compound & symmetry & functional & remark & result \\
\hline
(111) CoThC$_{2}$ surface & Amm2, orthorhombic & RPBE & - & energy of nitrogen adsorption with the revised Perdew–Burke–Ernzerhof (RPBE) functional -1.80 eV \\
Na-doped SnSe (10^19.48 cm⁻³) grown at 300 °C with an anion share of 1 & - & VASP (PBEsol) & an upper limit & log₁₀(compensating charge density/cm⁻³) 12 \\
(11-20) germanium(II) iodide surface & R-3, rhombohedral & r2SCAN+D4 & - & surface energy γ 0.14 J/m² \\
(01-11) O1-lithium titanium disulfide surface & - & GGA-PBE & - & surface energy γ 0.48 J/m² \\
AlAs (1.05 µm, 1e15 cm⁻³ doping) & - & VASP (mBJ) & - & reverse breakdown voltage V$_{BR}$ 52.8 V; electron threshold energy for impact ionization 3.51 eV; drift velocity of electrons at the breakdown electric field 0.631 10⁷ cm/s \\
Ir$_{2}$NpSi$_{2}$ & I4/mmm, tetragonal & r²SCAN & the magnetic order is undecided & maximum local magnetic moment 3.62 Bohr magnetons; saturation magnetic polarisation J$_{s}$ 0.00 T; Fermi-level spin polarization magnitude 0.0 %; E(lowest non-FM order) − E(FM) -2 meV per magnetic atom \\
(010) GaBe$_{4}$AsTe$_{4}$ surface & Imm2, orthorhombic & r2SCAN+rVV10 & - & surface energy γ 0.54 J/m² \\
(10-1) tungsten diarsenide surface & C2/m, monoclinic & r²SCAN & - & surface energy γ 0.88 J/m² \\